DFT results

According to DD-PBE0 on HSE06 geometries, a vacancy of C next to a vacancy of Si in 3C-SiC [F-43m] (3C polytype, charge 0, spin 1, about C3v symmetry, nucleus: C with 4 Si at 1.88 to 1.91 Å, 2.98 Å from the atom with the most spin, mean of 6 alike) has an isotropic ¹³C hyperfine coupling constant of 6.11 MHz, a dipolar ¹³C hyperfine coupling constant T (A∥ = a_iso + 2T) of 1.67 MHz and a site spin magnetisation (Voronoi-cell integration) of 0.030 electrons.